Simulation summary

compound & symmetry & theory & result \\
\hline
pyrochlore Tb$_{2}$Sn$_{2}$O$_{7}$ & - & r²SCAN & EFG V$_{zz}$ (Sn) 9.32 ×10²¹ V/m²; η$_{Q}$(Sn) 0.00 \\
SrMg$_{2}$MnN$_{4}$ & Pmn2$_{1}$, no. 31 & r²SCAN & EFG V$_{zz}$ (Sr) 4.55 ×10²¹ V/m²; η$_{Q}$(Sr) 0.26; absolute value of eQV_zz/h at the strontium nucleus 33.6 MHz; highest pure quadrupole resonance frequency of strontium 5.57 MHz; EFG V$_{zz}$ (Mg) 1.19 ×10²¹ V/m²; η$_{Q}$(Mg) 0.47 \\
Y3BBi & Pm-3m & r2SCAN+rVV10 & EFG V$_{zz}$ (Y) -27.1 ×10²¹ V/m²; η$_{Q}$(Y) 0.00; EFG V$_{zz}$ (B) 0.00 ×10²¹ V/m²; EFG V$_{zz}$ (Bi) 0.00 ×10²¹ V/m² \\
Y$_{2}$ZrZn & P4/mmm, no. 123 & r²SCAN & EFG V$_{zz}$ (Y) -2.71 ×10²¹ V/m²; η$_{Q}$(Y) 0.00; EFG V$_{zz}$ (Zr) 1.58 ×10²¹ V/m²; η$_{Q}$(Zr) 0.00; absolute value of eQV_zz/h at the zirconium nucleus 6.72 MHz; highest pure quadrupole resonance frequency of zirconium 2.02 MHz \\
KNaPb$_{2}$As$_{2}$ & P3m1, no. 156 & r2SCAN+rVV10 & EFG V$_{zz}$ (K) -0.45 ×10²¹ V/m²; η$_{Q}$(K) 0.00; absolute value of eQV_zz/h at the potassium nucleus 0.660 MHz; highest pure quadrupole resonance frequency of potassium 0.330 MHz; EFG V$_{zz}$ (Na) 0.199 ×10²¹ V/m²; η$_{Q}$(Na) 0.00 \\
CaMgO$_{2}$ & Pmmn, no. 59 & r²SCAN & EFG V$_{zz}$ (Ca) 2.32 ×10²¹ V/m²; η$_{Q}$(Ca) 0.37; absolute value of eQV_zz/h at the calcium nucleus 2.29 MHz; highest pure quadrupole resonance frequency of calcium 0.483 MHz; EFG V$_{zz}$ (Mg) 1.56 ×10²¹ V/m²; η$_{Q}$(Mg) 0.49 \\
Sr4Ag5Zn2 & P2/m & r²SCAN & EFG V$_{zz}$ (Zn) 4.37 ×10²¹ V/m²; η$_{Q}$(Zn) 0.12; absolute value of eQV_zz/h at the zinc nucleus 12.9 MHz; highest pure quadrupole resonance frequency of zinc 3.86 MHz \\
La$_{4}$Bi$_{2}$SbAs & P2/m, no. 10 & r2SCAN+rVV10 & EFG V$_{zz}$ (Sb) -0.75 ×10²¹ V/m²; η$_{Q}$(Sb) 0.46; absolute value of eQV_zz/h at the antimony nucleus 9.82 MHz; highest pure quadrupole resonance frequency of antimony 2.84 MHz; EFG V$_{zz}$ (As) -0.62 ×10²¹ V/m²; η$_{Q}$(As) 0.52 \\